Calculated properties

Within LAK, Ag3VTe4 [P-43m] is found to have an E_f of -0.21 eV per atom.